formula; space group; theory; E_form [eV per atom]
Ag4MgCdGe2Te8; P-4; r2SCAN meta-GGA; -0.27
Ni3ZnGaGe; P-6m2; r2SCAN meta-GGA; -0.29